DFT results

Compound & Symmetry & Functional & Remark & E$_{form}$ [eV per atom] \\
\hline
CdBe2Se2S & Cc & PET-OMAD-S (machine-learned potential) & - & -0.8 \\
Bi$_3$In$_3$S$_8$ & No. 166 & PET-OMAD-S (machine-learned potential) & doubtful: it relaxed to a cell whose proportions differ from the given one's by over 8% & -0.4 \\
CaCoH$_6$Li & No. 216 & PBEsol & - & -0.5 \\
LiNb$_2$O$_8$Ta & No. 2 & r²SCAN & - & -2.9 \\
Hg$_2$S$_2$Se$_2$TeZn$_3$ & No. 6 & r²SCAN & - & -0.5 \\
TiAl5 & Cmmm & BEEF-vdW & doubtful: it includes the strain energy of another functional's geometry & -0.2 \\
BeMg2TeSeS & Cm & PET-OMAD-S (machine-learned potential) & - & -0.9 \\
Al$_8$HfMn$_4$Sc & No. 123 & rVV10 & - & -0.3 \\